Computed values

Task: estimate the rev-vdW-DF2 result for Pb substituting for In (site 4 of 5) in In5GaTe4Se2 (P3m1) (1 in 15).
Answer: electronic DOS in a window of about ±0.4 eV centered on the Fermi energy 0.428 states/eV per atom

Q: What does r2SCAN+SOC give for trigonal NiAu$_{2}$Sb$_{6}$ (P$\bar{3}$1m, no. 162)?
A: The electronic DOS in a window of about ±0.4 eV centered on the Fermi energy is 0.412 states/eV per atom.